In3GaAl2Sb6 (P-4m2), +1% biaxial strain in the (001) plane
functional: PBEsol
volume: 32.0 Å^3/atom

ZnMgO2 (P3m1, #156), +3% uniaxial strain parallel to [0001]
functional: rigid-ion Morse (force field)
volume: 12.0 Å^3/atom

NiCoO2 (P2/m, #10), under biaxial strain of +2.4% in the (100) plane
functional: rigid-ion Morse (force field)
volume: 9.7 Å^3/atom

NiFeB2 (Amm2, #38), under biaxial strain of +0.5% in the (001) plane
functional: PBEsol
volume: 7.8 Å^3/atom

Cr2NbTa3N6 (Pm, #6), FM
functional: PBE
volume: 10.8 Å^3/atom

Ti3WN4 (P-3m1, #164)
functional: PET-MAD-S 1.6 (machine-learned potential)
volume: 9.9 Å^3/atom

GaAl3O6 (R-3, #148), under biaxial strain of +1% in the (0001) plane
functional: PET-MAD-S 1.6 (machine-learned potential)
volume: 8.9 Å^3/atom

ScNb2AsS4 (P-3m1)
functional: PET-OMat-S (machine-learned potential)
volume: 20.0 Å^3/atom

Zr6NiZn (Pm-3), -1.6% uniaxial strain along [111]
functional: PET-MAD-S 1.6 (machine-learned potential)
volume: 20.1 Å^3/atom

ZrHfSrBaO6 (P4_2/mmc, #131)
functional: MACE-MPA-0 (machine-learned potential)
volume: 14.8 Å^3/atom

Co2Al13Cd (Amm2)
functional: PBE
volume: 16.1 Å^3/atom

GeTiO4 (Pmn2_1, #31)
functional: PBEsol
volume: 9.9 Å^3/atom

Sn3SiGe4 (P-43m, #215), under biaxial strain of +1.6% in the (001) plane
functional: rev-vdW-DF2
volume: 28.0 Å^3/atom

Zr3HfC4 (C2/m, #12), under biaxial strain of +3% in the (010) plane
functional: RPBE
volume: 13.7 Å^3/atom

BaSrZr2O6 (P4/mmm)
functional: LDA
volume: 14.0 Å^3/atom

CoMn (P-6m2, #187), -1.5% uniaxial strain parallel to [0001]
functional: MEAM (force field)
volume: 11.4 Å^3/atom

HfTiZr2S8 (C222)
functional: PBE
volume: 23.3 Å^3/atom

ScGa3O6 (Cm)
functional: LDA
volume: 10.9 Å^3/atom

W2GeSiO8 (C2/m, #12)
functional: LAK
volume: 10.0 Å^3/atom

Pb2ZrTiO6 (PZT 50/50) (Pmm2, #25), under biaxial strain of +1% in the (010) plane
functional: LDA+U
volume: 13.3 Å^3/atom

SnGeSi (Imm2, #44), under biaxial strain of -0.8% in the (100) plane
functional: PBE
volume: 26.2 Å^3/atom

Co2GeSi (P21)
functional: PBE
volume: 11.7 Å^3/atom

Hf2ZrTiSe8 (P-3m1), +2.4% biaxial strain in the (0001) plane
functional: optB88-vdW
volume: 26.0 Å^3/atom

Ag4NaSb2 (R-3m, #166), +3% uniaxial strain parallel to [1-100]
functional: PBEsol
volume: 21.9 Å^3/atom